First-principles data

r²SCAN+U+rVV10 shifted to the HSE06 gap gives F₈Sn₂W (C2/m) a 589 nm refractive index for polarization 34° off the c-axis of 1.77, a n (E ∥ b, λ = 589 nm) of 1.85 and a refractive index at 589 nm in a direction 17° from the a axis of 1.92.